a Si dangling bond (backed by three C) with added F near the interface of SiO2 on 4H-SiC(11-20), 0.8 Å into the 4H-SiC from interface 1 by HISS (remark: one site in one model; shallow levels aren't counted; a lower structure may be missing) → favored charge state with the Fermi energy at the 4H-SiC VBM 2 e, defect charge state with the Fermi level at the conduction band edge of 4H-SiC 0.00 e